compound & space group & system & theory & remark & result \\
\hline
diamond cubic Si & - & substitutional C complexed with a Cl interstitial, spin-polarized, total moment 0 μB at charge state +1 and 1 μB at charge state 0 & DFT-r2SCAN & such barriers missed their lab check, and real ones can be far lower & classical hole capture barrier at charge 0 from the configuration coordinate diagram 0.38 eV \\
HfZrO4 & Pc & Sb on Hf's site, net spin 1 μB at charge 0 and 0 μB at charge -1 & DFT-r2SCAN & one charge is never the lowest (negative U); such barriers missed their lab check, and real ones can be far lower & classical electron capture barrier at charge 0 from the configuration coordinate diagram 0.36 eV; Marcus barrier height for electron trapping at the defect with charge 0 0.33 eV \\
anatase TiO$_2$ & - & Ti vacancy defect, net spin moment: 0 μB for charge -2, 1 μB for charge -3, metastable defect configuration for charge -2 & DD-r²SCAN & one charge is never the lowest (negative U); a lower electronic state was found; one vibration describes it poorly; the host also self-traps holes; such barriers missed their lab check, and real ones can be far lower & classical hole capture barrier at charge -3 from the configuration coordinate diagram 0.59 eV \\
β-Ga2O3 & C2/m & N on O's site next to interstitial H, on the O site with 3 Ga neighbours at a mean 1.87 Å, net spin 1 μB at charge +1 and 0 μB at charge 0, in a metastable form at charge +1 & DD-r²SCAN & one charge is never the lowest (negative U); such barriers missed their lab check, and real ones can be far lower & classical electron capture barrier at charge +1 from the configuration coordinate diagram 1.12 eV \\